DFT results

Q: What does r2SCAN meta-GGA give for an O atom (bonded to 1 In and 2 Ga; 2.62 Å from the defect) at interstitial H (charge -1; as H on metal; nearest metals In at 1.9 Å, In at 2.1 Å, Ga at 3.1 Å, Zn at 3.3 Å and Zn at 3.5 Å) in amorphous InGaZnO4 with a low mass density of 5.24 g cm⁻³ (remark: not checked against measurements; a learned potential made the glass; usually not the lowest form at this charge; without the cell's charged background, about 0.2 eV higher per unit of positive charge; with the core hole its sign may differ)?
A: The initial-state O 1s binding energy relative to the average for oxygen in the defect-free film is 0.27 eV and the initial-state contribution to the O 1s binding energy shift, referenced to the same atom with no defect present is -0.21 eV.